First-principles data

indium phosphide, (001) plane strained biaxially by -1% / HSE06@PBE / computed lowest direct band-gap energy E_dir: 1.081 eV [expt.: unstrained InP (zincblende, F-43m): band gap 1.34 eV (300 K, direct)]